- C24H24CoN6O4 (P-1): HSE06 hybrid DFT computed least direct gap 3.80 eV